Simulation summary

a single Cr adatom on the Au(111) surface was studied in r2SCAN+rVV10, where its distance to the closest Au atom at the transition state for the easiest surface hop equals 2.59 angstrom, its h_TS of the easiest hop (zero at the clean surface's outermost atom) equals 1.95 angstrom, its QTAIM (Bader) charge at the saddle point of the lowest-barrier hop equals 0.76 e and its magnitude of the adatom's Hirshfeld spin moment at the transition state of the lowest-barrier hop equals 4.53 μ_B.